Simulation summary

OH-terminated amorphous SiO₂ (4.1 OH nm⁻²), N atom (in C7H20NSi, which has no bond to the surface; bonded to H, 2 C and Si; donating an H bond to O) of reacted SiMe3(NEt2) (turned into C7H20NSi (with H from the slab, with no bond to the surface)), adsorbed at an areal density of 0.69/nm²
functional: PBEsol ΔSCF on r2SCAN+rVV10 geometries
remark: not checked against measurements; one small patch, and a learned potential made the glass; the surface is metastable, as it has a lower form; other products may be lower
core-level N 1s binding-energy shift (relative to N bonded to 2 C and Si in gaseous SiMe3(NEt2)): 2.41 eV

β-Si3N4 (space group P63/m), C on Si's site next to interstitial H, charge +1, atom: N with 1 H at 1.01 Å and 2 Si at 1.70 Å, 1.0 Å from the defect
functional: PBEsol ΔSCF on r2SCAN geometries
remark: such values missed their lab check
N 1s binding energy shift with respect to the corresponding site in the pristine bulk: 0.30 eV
N 1s core-level shift with respect to the site-averaged pristine bulk value: 0.01 eV

bare Si(100) in the p(2×2) buckled-dimer reconstruction, N atom (bonded to 3 Si of the surface) of reacted NF3 (split into N (on Si) and 3 × F (on Si)), adsorbed at an areal density of 0.85/nm²
functional: HSE06 ΔSCF on r2SCAN+rVV10 geometries
remark: not checked against measurements; other products may be lower
E_B(N 1s) − E_B(N 1s of N bonded to 3 F in gas-phase NF₃): -12.10 eV

model 2 of the SiO₂/Si₃N₄ interface, N atom (bonded to 3 Si at 1.68 to 1.82 Å; 2.8 Å from the defect's centre; 6.6 Å into the amorphous Si3N4 from the interface) at an N dangling bond (backed by two Si) (charge -1; 5.1 Å into the amorphous Si3N4 from the interface) in a stack
functional: r2SCAN ΔSCF on HSE06 geometries
remark: atoms' shifts narrowly missed their lab check; one small model of the interface
nitrogen 1s binding energy minus its average over the interior of the amorphous Si₃N₄ lacking the defect: -0.82 eV

GaN, As replacing N complexed with As replacing N, charge +2, atom: N with 4 Ga at 1.91 to 1.98 Å, 3.5 Å from the defect
functional: HSE06 ΔSCF on r2SCAN geometries
remark: such values missed their lab check
N 1s XPS chemical shift relative to the defect-free host: 0.83 eV